Calculated properties

We ran LAK on VSi (P2₁3) (remark: doubtful: it includes the strain energy of another functional's geometry) and found that its enthalpy of formation is -0.40 eV per atom.

When NbMoCu (P4/nmm) is calculated with PET-OMat-S (machine-learned potential), the enthalpy of formation is 0.05 eV per atom.

When ZnGa₂STeSe₂ (P1) is calculated with r2SCAN meta-GGA, the enthalpy of formation is -0.71 eV per atom.

When Sc₂TeSe (P6̄m2) is calculated with PET-OMAD-S (machine-learned potential), the enthalpy of formation is -1.43 eV per atom.

We ran DFT-LDA on ZnHg4S2Te3 (R3m) and found that its enthalpy of formation is -0.22 eV per atom.

When Cs2TiSe3 (Cmcm) is calculated with HSE06 hybrid DFT, the enthalpy of formation is -1.43 eV per atom.

When rock-salt RbCl (Fm-3m) is calculated with RPA@r2SCAN, the enthalpy of formation is -2.24 eV per atom. In experiments on it, the formation enthalpy is -430.5 kJ/mol (298 K).

We ran GGA-PBEsol on GdZn₂Al₂ (I4/mmm) and found that its enthalpy of formation is -0.43 eV per atom.

We ran PET-MAD-S 1.6 (machine-learned potential) on SrLa₂Al₂ (Cmmm) and found that its enthalpy of formation is -0.31 eV per atom.

When InGaMo₂O₈ (P3̄m1) is calculated with DFT-LDA (remark: doubtful: it includes the strain energy of another functional's geometry), the enthalpy of formation is -2.08 eV per atom.

When AgCuGa2TeS3 (Cm) is calculated with GGA-PBEsol, the enthalpy of formation is -0.44 eV per atom.

We ran PET-OMat-S (machine-learned potential) on Ca2MoInN (P4/mmm) and found that its enthalpy of formation is -0.38 eV per atom.

We ran GGA-PBEsol on Co₂Pt₂Al (C2/m) and found that its enthalpy of formation is -0.37 eV per atom.

We ran GGA-PBEsol on In₅Ga₂Sb₇ (I4̄m2) and found that its enthalpy of formation is -0.08 eV per atom.

We ran WC on La₂GaAl₂Ge (P6̄m2) and found that its enthalpy of formation is -0.67 eV per atom.

When In₅N₃P₂ (R3m) is calculated with GGA-PBEsol, the enthalpy of formation is 0.08 eV per atom.